DFT results

Formula & Symmetry & Functional & Remark & Result \\
\hline
Ag$_{2}$GaTe$_{3}$ & Cc & Boltzmann equation in r²SCAN+rVV10 & without scattering by electrons; metallic, and in good metals electrons carry most of the heat; the lattice part leaves out scattering by electrons, so may be too high & ratio of the lattice thermal conductivity in r2SCAN with dispersion forces at 300 K in the best direction to that in the worst 1.14; lattice thermal conductivity in r2SCAN with dispersion forces at 300 K in the worst direction 1.48 W/(m K); mean lattice thermal conductivity at 300 K by the Boltzmann equation in r2SCAN 1.57 W/(m K) \\
CrGeS$_{3}$ & R$\bar{3}$ & Boltzmann equation in r²SCAN+rVV10 & without scattering by spins & ratio of the lattice thermal conductivity in r2SCAN with dispersion forces at 300 K in the best direction to that in the worst 9.1; lattice thermal conductivity in its worst direction at 300 K by the Boltzmann equation in r2SCAN 3.11 W/(m K); mean lattice thermal conductivity at 300 K by the Boltzmann equation in r2SCAN 19.95 W/(m K) \\
trigonal FeGa$_{2}$S$_{4}$ & - & Boltzmann equation in r²SCAN+rVV10 & without scattering by spins & ratio of the lattice thermal conductivity in r2SCAN with dispersion forces at 300 K in the best direction to that in the worst 5.83; lattice thermal conductivity in its worst direction at 300 K by the Boltzmann equation in r2SCAN 1.93 W/(m K); mean lattice thermal conductivity at 300 K by the Boltzmann equation in r2SCAN 8.13 W/(m K) \\
BeCdPb$_{2}$As$_{4}$ & I$\bar{4}$2m & Boltzmann equation in r²SCAN+rVV10 & without scattering by electrons; metallic, and in good metals electrons carry most of the heat; the lattice part leaves out scattering by electrons, so may be too high & ratio of the lattice thermal conductivity in r2SCAN with dispersion forces at 300 K in the best direction to that in the worst 1.15; lattice thermal conductivity in r2SCAN with dispersion forces at 300 K in the worst direction 8.79 W/(m K); mean lattice thermal conductivity at 300 K by the Boltzmann equation in r2SCAN 9.64 W/(m K) \\
Mg2CdTe3 & Cc & Boltzmann equation in r²SCAN+rVV10 & - & ratio of the lattice thermal conductivity in r2SCAN with dispersion forces at 300 K in the best direction to that in the worst 1.13; lattice thermal conductivity in r2SCAN with dispersion forces at 300 K in the worst direction 4.28 W/(m K); mean width of the phonons, as a share of their frequency, in r2SCAN with dispersion forces at 300 K 1.2 %; mean lattice thermal conductivity at 300 K by the Boltzmann equation in r2SCAN 4.48 W/(m K) \\
Hg$_{2}$Sn$_{2}$Sb$_{3}$P & C2 & Boltzmann equation in r²SCAN+rVV10 & without scattering by electrons; metallic, and in good metals electrons carry most of the heat; the lattice part leaves out scattering by electrons, so may be too high & ratio of the lattice thermal conductivity in r2SCAN with dispersion forces at 300 K in the best direction to that in the worst 1.17; lattice thermal conductivity in r2SCAN with dispersion forces at 300 K in the worst direction 0.65 W/(m K); mean lattice thermal conductivity at 300 K by the Boltzmann equation in r2SCAN 0.72 W/(m K) \\